First-principles data

DFT-PBEsol run on Mn₂Fe₂Pt₃ (space group #8), on the lattice of Mn2Fe2Co3 (remark: doubtful: a control may not isolate what it is meant to, or may not be quite as described) finished: net moment = 0.10 μB/atom